First-principles data

orthorhombic WV3C4 (Amm2, orthorhombic); PET-OMAD-S (machine-learned potential); volume 11.5 Å³/atom
tetragonal HfNi2P2 (I4/mmm, tetragonal); MACE-MPA-0 (machine-learned potential); volume 12.9 Å³/atom